DFT results

Q: What does r2SCAN+rVV10 give for LuBi2O4Cl (P4/mmm, tetragonal)?
A: The ρ_calc is 8.92 g/cc and the E_coh is 5.08 eV per atom.

Task: estimate the DFT-r2SCAN result for Sc3NiAl5 (Imma).
Answer: ρ_calc 3.56 g/cc, energy relative to competing phases -1 meV per atom, E_coh 4.44 eV per atom and DOS at EF 0.70 per eV per atom

Task: estimate the r2SCAN+D3 result for MgF2·5H2O (C2/c, monoclinic).
Answer: ρ_calc 1.62 g/cc and energy relative to competing phases 32 meV per atom

Task: estimate the DFT-PBE result for Sc5Ni2Si (I4/mcm, tetragonal) (no spin).
Answer: ρ_calc 4.10 g/cc, E_coh 4.83 eV per atom and DOS at EF 1.03 per eV per atom

Q: What does DFT-r2SCAN give for GeSi2O6 (C2, monoclinic)?
A: The ρ_calc is 3.21 g/cc, the energy relative to competing phases is 29 meV per atom and the E_coh is 5.95 eV per atom.

Task: estimate the DFT-r2SCAN result for Ba2CuTaO6 (Fm-3m).
Answer: ρ_calc 7.79 g/cc, energy relative to competing phases 36 meV per atom and E_coh 5.90 eV per atom

Q: What does r2SCAN+rVV10 give for MgPuO2(OH)4·2H2O (C2/m, monoclinic)?
A: The ρ_calc is 4.08 g/cc, the energy relative to competing phases is 6 meV per atom and the E_coh is 4.28 eV per atom.

Task: estimate the DFT-r2SCAN result for Ba2YGaPo5 (Cmc21).
Answer: ρ_calc 7.03 g/cc and E_coh 3.73 eV per atom

Q: What does r2SCAN+rVV10 give for CsKBe2V2O8 (P-3m1)?
A: The ρ_calc is 3.37 g/cc and the E_coh is 5.70 eV per atom.

Task: estimate the DFT-r2SCAN result for V5Pt3N (P6_3/mcm, hexagonal).
Answer: ρ_calc 11.87 g/cc, E_coh 5.72 eV per atom and DOS at EF 0.68 per eV per atom

Task: estimate the DFT-r2SCAN result for Rb2CoH5 (P4/mmm, tetragonal).
Answer: ρ_calc 3.03 g/cc and E_coh 2.41 eV per atom

Q: What does DFT-r2SCAN give for Na2Ni3MnO8 (C2/m, monoclinic)?
A: The ρ_calc is 4.31 g/cc, the energy relative to competing phases is 7 meV per atom and the E_coh is 4.49 eV per atom.

Q: What does r2SCAN+rVV10 give for ordered Ba0.5Sr0.5HfO3 (Imm2, orthorhombic)?
A: The ρ_calc is 8.02 g/cc, the energy relative to competing phases is 14 meV per atom and the E_coh is 7.17 eV per atom.

Task: estimate the DFT-r2SCAN result for tetrataenite (FeNi).
Answer: ρ_calc 8.52 g/cc, energy relative to competing phases -9 meV per atom, E_coh 4.76 eV per atom and DOS at EF 0.61 per eV per atom
When FeNi (tetrataenite, P4/mmm) is measured, the density is 8.275 g/cm³ (calculated from cell).

Q: What does r2SCAN+rVV10 give for ordered Hg0.5Cd0.25Zn0.25Te (I-42m, tetragonal)?
A: The ρ_calc is 6.87 g/cc, the energy relative to competing phases is 6 meV per atom and the E_coh is 2.15 eV per atom.

Task: estimate the DFT-PBE result for YRe2SiC (Cmcm, orthorhombic).
Answer: ρ_calc 10.62 g/cc, energy relative to competing phases -23 meV per atom, E_coh 6.92 eV per atom and DOS at EF 0.46 per eV per atom

Task: estimate the DFT-r2SCAN result for Zr2Co (I4/mcm, tetragonal).
Answer: ρ_calc 7.25 g/cc

Q: What does DFT-PBEsol give for Sr4Mn4O11 (Amm2, orthorhombic)?
A: The ρ_calc is 5.46 g/cc.

Q: What does DFT-r2SCAN give for cubic potassium aluminate?
A: The ρ_calc is 2.56 g/cc, the energy relative to competing phases is 79 meV per atom and the E_coh is 5.26 eV per atom.

Q: What does DFT-r2SCAN give for LiMnF3 (P1, triclinic)?
A: The ρ_calc is 3.52 g/cc, the energy relative to competing phases is 42 meV per atom and the E_coh is 4.45 eV per atom.

Task: estimate the DFT-PBE result for Be3Ti5Ta2N9 (R3m).
Answer: ρ_calc 7.20 g/cc, energy relative to competing phases 29 meV per atom, E_coh 6.73 eV per atom and DOS at EF 0.28 per eV per atom

Task: estimate the DFT-r2SCAN result for NaLiSi2O5 (Pc, monoclinic).
Answer: ρ_calc 2.55 g/cc and E_coh 5.68 eV per atom

Q: What does DFT-r2SCAN give for Ag7Hg2Cl11 (C2/m, monoclinic)?
A: The ρ_calc is 5.24 g/cc and the E_coh is 2.42 eV per atom.

Q: What does r2SCAN+rVV10 give for K2TiN2 (Ibam) (no spin)?
A: The ρ_calc is 2.82 g/cc and the E_coh is 4.17 eV per atom.